Si-N hydrolysis reaction, assisted by H2PO4⁻, in aqueous etching of silicon nitride (modeled as a Si(NH2)2F-NHSiH3 cluster), associative pathway, 3 additional explicit waters, etchant concentration 1 mol/L | PBE0-D3(BJ)/SMD//B3LYP-D4 (remark: this method missed its lab check) | Gibbs energy of the eighth transition state relative to the separated reactants (Si-N breaks, 25 °C): -22.5 kJ/mol | Gibbs free energy change from the separated reactants to the product complex at 25 °C: -70.8 kJ/mol
aqueous Si–N bond cleavage in Si(NH2)2(OH)-NHSiH3 (Si3N4 cluster model) by H2O with the assistance of H3PO4, associative pathway, 3 additional explicit waters, etchant concentration 1 mol/L | ωB97M-V/SMD//B3LYP-D4 (remark: this method missed its lab check) | Gibbs energy of the eighth transition state relative to the separated reactants (Si-N breaks, 25 °C): -19.4 kJ/mol | Gibbs free energy change from the separated reactants to the product complex at 25 °C: -41.5 kJ/mol